First-principles data

an isolated pair of neutral Rh and In atoms, lowest electronic state found, spin-unrestricted | scalar-relativistic Hartree-Fock (remark: unlike r2SCAN's) | number of unpaired electrons (nα − nβ) at r = 0.45 Å: 6 | number of unpaired electrons (nα − nβ) at r = 1.3 Å: 2 | number of unpaired electrons (nα − nβ) at r = 1.5 Å: 2 | number of unpaired electrons (nα − nβ) at r = 1.8 Å: 2 | number of unpaired electrons (nα − nβ) at r = 2 Å: 2
SnSrP (space group P4/nmm, no. 129), at the r2SCAN equilibrium geometry | HSE06 + Boltzmann transport with a constant mean free path (remark: the same calculation in r2SCAN missed its lab check; without dispersion, so weakly bound layers or chains may lie too far apart; so anisotropic that a polycrystal's value can lie far from the mean) | weak-field ordinary Hall coefficient at 295 K with the magnetic field along the a axis: -2.08 ×10⁻¹⁰ m³/C | initial slope dρ_H/dB of the ordinary Hall resistivity at 295 K for B ∥ c (negative if electron-like): -3.62 ×10⁻¹⁰ m³/C | ordinary Hall coefficient R0 in the weak-field limit at 295 K, averaged over directions (negative for electron-like carriers): -2.59 ×10⁻¹⁰ m³/C